Q: What does RPBE//rev-vdW-DF2 give for CH3O/Ru(10-15) with 1.8 acac nm⁻² preadsorbed (1.69 nm² cell, acac: acetylacetonate) (remark: the same calculation in rev-vdW-DF2 missed its lab check on clean surfaces; the clean surface's cell may differ in width)?
A: The change in adsorption energy from the clean surface (positive if weaker) is 0.08 eV.